First-principles data

Calculations on Al$_{2}$Pd$_{5}$Si [Pbam] with r²SCAN yield a magnetic moment of 0.00 μB/atom.
With r²SCAN, we obtain for Pd$_{6}$MnMg$_{2}$ [P4$_{2}$/mnm] (remark: the magnetic order is undecided) a magnetic moment of 0.50 μB/atom.
Calculations on ZnAg$_{2}$Mg [Fm$\bar{3}$m] with r2SCAN+rVV10 yield a magnetic moment of 0.00 μB/atom.
Experiment gives Mn3.5Ga0.5N (alloy, perovskite, Pm-3m) a saturation moment per atom of 0.143 μB (0 K). Calculations on Mn7GaN2 [Fm-3m] with r²SCAN yield a magnetic moment of 0.00 μB/atom.
Calculations on IrZr [Cmcm] with r²SCAN yield a magnetic moment of 0.00 μB/atom.
With r²SCAN, we obtain for Cu$_{2}$Te$_{2}$Se [P$\bar{1}$] a magnetic moment of 0.00 μB/atom.
With r²SCAN, we obtain for Ga$_{2}$Pd$_{3}$Mg [P$\bar{3}$m1] a magnetic moment of 0.00 μB/atom.
Calculations on Pa15MoN16 [Im-3m] with r²SCAN yield a magnetic moment of 0.00 μB/atom.